Calculated properties

Calculations on Co2Ni3Cu2 in R3m, no. 160 with PW91 yield a D(E) averaged from about 0.2 eV below to about 0.2 eV above E_F of 1.032 states/eV per atom, a spin polarization around the Fermi energy of -65.48 % and a largest on-site spin moment of 1.759 μ_B. When LaFeO3 (orthorhombic perovskite, Pnma) is measured, the saturation moment per atom is 0.0088 μB (single crystal, in a saturating field, weak ferromagnetic moment of canted antiferromagnet, bulk). Calculations on rhombohedral LaFeO3 with r2SCAN yield a magnetic moment per atom of 0.00 μ_B/atom. With r2SCAN, we obtain for Zn5SSe2Te2 in Imm2, no. 44 (-2.4% strain along the [100] axis, no transverse cell relaxation) a harmonic average of the effective mass of holes over crystal directions of 0.281 m_e, an energy difference ΔE with respect to the unstrained lattice of 5.070 meV/atom and a uniaxial stress (tension positive) of -2.723 GPa. Calculations on YPaO4 in I41/amd, no. 141 (+4.5% (001) biaxial strain) with PBEsol yield an ε_s of 31.0. With PET-OMAD-S (machine-learned potential), we obtain for Sn3GeSi2N8 in Imm2, no. 44 (remark: without LO-TO splitting) a highest phonon wavenumber at q = 0 (without LO–TO splitting) of 849 cm⁻¹. Calculations on Pt2Ge in P63/mmc, no. 194 with PBEsol yield a cell parameter a of 4.206 Å, a unit cell dimension c of 5.985 Å, a density of 16.76 g/cm^3 and an average distance from each atom to its closest neighbor of 2.570 Å. With HSE06, we obtain for ordered Ge0.25Si0.75O2 in Cmmm, no. 65 a calculated band gap E_g of 6.00 eV. With r2SCAN, we obtain for stannite Cu2CdSnS4 (-2.4% (001) biaxial strain) an energy difference ΔE with respect to the unstrained lattice of 6.231 meV/atom and an average in-plane stress (tensile positive) of -1.928 GPa.